Simulation summary

amorphous InGaZnO₄ generated with a cooling rate of 270 K/ps, O atom (bonded to 1 In, 1 Ga and 1 Zn; 3.28 Å from the defect) at an O vacancy (charge +2; the missing O was bonded to 2 In and 1 Ga; nearest metals In at 2.6 Å, In at 2.6 Å, Zn at 2.8 Å, In at 2.9 Å and Ga at 3.1 Å) by LAK on r2SCAN geometries (remark: such values missed their lab check; a learned potential made the glass) → quadrupole coupling C_Q of ¹⁷O 4.57 MHz
TiCl₄ on the bare surface of amorphous HfO₂, not dissociated, surface concentration 0.84E14 cm-2 by ωB97M-V//r2SCAN+rVV10 (remark: not checked against measurements; partly dissociated, with a bond stretched by over 18%; one small patch, and a learned potential made the glass) → adsorption energy (negative if bound) -3.38 eV
clean (0001)-oriented α-Al₂O₃ surface, N atom (in C6H16NSi; bonded to 2 C and Si, and to Al of the surface) of reacted SiH3(NiPr2) (split into C6H16NSi (on Al and O) and H (on Al)), surface concentration Γ = 0.73 nm⁻² by PBEsol ΔSCF on r2SCAN+rVV10 geometries (remark: its lab check passed, but had no case like this; other products may be lower) → core-level N 1s binding energy (from the vacuum level of the adsorbate-free surface, calibrated to one measured line) 404.68 eV
(111)-oriented silicon in which every top surface atom carries one H atom, etch step (*Si)Si(OH)3 + H2O(g) → *SiH + Si(OH)4(g) (H2O breaking the last Si-Si back bond; once the site has reacted with 2 H2O), cell area 1.15 nm² by HSE06-D3(BJ)//r2SCAN+rVV10 with a CCSD(T) cluster correction (remark: r2SCAN+rVV10 missed its lab check on barriers) → activation barrier (from the adsorbed state) 1.51 eV, transition-state energy (relative to the separated reactants) 1.06 eV
GaN, interstitial S (Sᵢ) diffusion, path: the lowest for long-range travel within one plane, charge 0 by GGA-PBEsol (remark: a rival form or path lies close; not checked against measurements) → lowest principal value of the saddle's elastic dipole less the ground state's orientation average (positive if it expands the crystal) -4.6 eV, middle principal value of the saddle's elastic dipole less the ground state's orientation average (positive if it expands the crystal) -3.1 eV, highest principal value of the saddle's elastic dipole less the ground state's orientation average (positive if it expands the crystal) 5.8 eV
bare Ru(0001) surface, C atom (in C2H5; bonded to 3 H and C; one of 2 alike) of reacted GaEt3 (split into C2H5Ga (on Ru) and 2 × C2H5 (on Ru)), surface concentration Γ = 0.99 nm⁻² by r2SCAN ΔSCF on r2SCAN+rVV10 geometries (remark: not checked against measurements; other products may be lower) → core-level C 1s binding-energy shift (relative to C bonded to 3 H and C in gaseous GaEt3, after adding the adsorbate-free surface's work function) -0.61 eV, initial-state part of the C 1s shift (relative to C bonded to 3 H and C in gaseous GaEt3, after adding the adsorbate-free surface's work function) 1.71 eV, final-state (screening) part of the C 1s shift (relative to C bonded to 3 H and C in gaseous GaEt3, after adding the adsorbate-free surface's work function) -2.32 eV
amorphous In-Ga-Zn oxide (In:Ga:Zn = 4:1:1), O atom (bonded to 1 In and 3 Zn; 2.60 Å from the defect) at interstitial H (charge -1; as H on metal; nearest metals Zn at 1.7 Å, Ga at 1.7 Å, Zn at 2.3 Å, Zn at 2.7 Å and Ga at 3.1 Å) by r²SCAN (remark: not checked against measurements; a learned potential made the glass; usually not the lowest form at this charge; without the cell's charged background, about 0.2 eV higher per unit of positive charge; with the core hole its sign may differ) → initial-state O 1s binding-energy shift (relative to its element's mean in the defect-free film) 0.28 eV, initial-state O 1s binding-energy shift (relative to the same atom without the defect) -0.16 eV
isolated neutral As–W diatomic system, spin treatment: unrestricted, state: lowest found by scalar-relativistic r2SCAN (remark: spin-contaminated, so the true ground state's may differ) → net number of unpaired spins (1.2 Å apart) 1, net number of unpaired spins (2.2 Å apart) 3
gaseous PdMe2(PMe3)2 by ωB97M-V//PBE0-D3(BJ) → ground-state spin multiplicity 1
the reaction Mo(N(CH3)2)* + H* → Mo* + HN(CH3)2* on Mo(111) by harmonic transition-state theory on r2SCAN+rVV10//rev-vdW-DF2 (remark: the same calculation in rev-vdW-DF2 missed its lab check on barriers) → log10 of the backward rate constant in s⁻¹ (300 °C, per site at unit coverages) 7.7
bare (100) face of TiN, reaction C4H12NSi* + H2 → C4H13NSi + H* at a full inhibitor layer of bis(dimethylamino)dimethylsilane (bound by SiMe2(NMe2)2 → SiC4H12N* + C2H6N*; 1.1 per nm²), 1.78 nm² supercell, gas pressure 10 Pa by transition-state theory on rev-vdW-DF2//r2SCAN+rVV10 (remark: r2SCAN+rVV10 missed its lab check on layers' densities and losses; its electronic state is in doubt; other bonds change too) → Arrhenius activation energy of the reaction from the adsorbed state (250 °C) 2.27 eV, log10 of the rate constant of the reaction from the adsorbed state in s⁻¹ (250 °C) -8.7, log10 of the reverse rate constant in s⁻¹ (250 °C) -1.1, Arrhenius activation energy of desorption of the gaseous product (250 °C) 0.92 eV, log10 of the rate constant of desorption of the gaseous product in s⁻¹ (250 °C) 10.0, log10 of the reaction probability per collision (250 °C) -24.6
alpha-quartz SiO2 (P3221), Zn on Si's site by HSE (remark: this charge state isn't settled) → distance from the Zn atom to its nearest neighbour, O (charge 0) 1.78 Å, displacement of the Zn atom from the lattice site (charge 0) 0.36 Å, distance from the Zn atom to its nearest neighbour, O (charge -1) 1.84 Å, displacement of the Zn atom from the lattice site (charge -1) 0.13 Å, distance from the Zn atom to its nearest neighbour, O (charge -2) 1.90 Å, displacement of the Zn atom from the lattice site (charge -2) 0.19 Å